BaGeS₃ (P2₁/c, no. 14) / r2SCAN + SOC / band gap Eg including spin-orbit coupling (r2SCAN): 1.96 eV
ClGaTe (Pnnm, no. 58) / r2SCAN + SOC / band gap Eg including spin-orbit coupling (r2SCAN): 2.39 eV